Calculated properties

Task: estimate the PBE result for Ti$_2$HfN$_3$ (P$\bar{3}$m1).
Answer: elastic modulus C$_{33}$ 459.6 GPa, elastic modulus C$_{44}$ 190.3 GPa, Hill-averaged Poisson ratio 0.232, isotropic aggregate V$_P$ 7.606 km/s, isotropic aggregate V$_S$ 4.491 km/s and Debye temperature from elastic wave velocities 679.7 K

Q: What does PBE give for alpha-WO$_3$ (P4/nmm) (remark: doubtful)?
A: The elastic modulus C$_{33}$ is 131.7 GPa, the Hill-averaged Poisson ratio is 0.244 and the isotropic aggregate V$_P$ is 6.178 km/s.

Q: What does GFN1-xTB (tight binding) give for TaWMo2S8 (P3m1) (remark: doubtful: it relaxed to a cell whose proportions differ from the given one's by over 8%)?
A: The elastic modulus C$_{33}$ is 88.68 GPa, the elastic modulus C$_{44}$ is 7.11 GPa and the Hill-averaged Poisson ratio is 0.303.

Task: estimate the PBE result for ZnCuS$_2$ (P$\bar{4}$m2).
Answer: elastic modulus C$_{33}$ 95.79 GPa and elastic modulus C$_{44}$ 33.85 GPa

Q: What does r²SCAN+rVV10 give for litharge-type SnO?
A: The elastic modulus C$_{33}$ is 40.45 GPa, the elastic modulus C$_{44}$ is 31.89 GPa and the Hill-averaged Poisson ratio is 0.219.

Task: estimate the LDA result for GaAlCdTe$_4$ (I$\bar{4}$).
Answer: elastic modulus C$_{33}$ 54.20 GPa, elastic modulus C$_{44}$ 28.10 GPa, Γ-point frequency of the computational cell's topmost phonon branch 331.5 cm^-1, ΔE$_{mix}$ vs. I$\bar{4}$ CdAl$_2$Te$_4$ and I$\bar{4}$ CdGa$_2$Te$_4$ 2.366 meV per atom, Hill-averaged Poisson ratio 0.266 and isotropic aggregate V$_P$ 3.313 km/s

Task: estimate the PBE result for Na3Li3Bi2 (P-6m2).
Answer: elastic modulus C$_{33}$ 46.67 GPa and elastic modulus C$_{44}$ 5.85 GPa

Q: What does PBEsol give for MoGeSi (I4mm)?
A: The elastic modulus C$_{33}$ is 435.3 GPa and the elastic modulus C$_{44}$ is 182.7 GPa.

Q: What does PBEsol give for AlInSe$_3$ (R3c)?
A: The elastic modulus C$_{33}$ is 110.9 GPa, the elastic modulus C$_{44}$ is 23.94 GPa, the Hill-averaged Poisson ratio is 0.322, the isotropic aggregate V$_P$ is 4.441 km/s, the isotropic aggregate V$_S$ is 2.275 km/s and the Debye temperature from elastic wave velocities is 268.2 K.

Task: estimate the r²SCAN+rVV10 result for ordered In$_{0.6}$Ga$_{0.4}$P (I$\bar{4}$m2).
Answer: elastic modulus C$_{33}$ 116.5 GPa and elastic modulus C$_{44}$ 52.85 GPa

Q: What does PBEsol give for WTiO4 (I-4m2)?
A: The elastic modulus C$_{33}$ is 251.4 GPa and the elastic modulus C$_{44}$ is 60.37 GPa.

Task: estimate the PBE result for AlInO$_3$ (R3m).
Answer: elastic modulus C$_{33}$ 301.5 GPa, elastic modulus C$_{44}$ 100.9 GPa, Hill-averaged Poisson ratio 0.296, isotropic aggregate V$_P$ 7.269 km/s, isotropic aggregate V$_S$ 3.911 km/s and Debye temperature from elastic wave velocities 580.3 K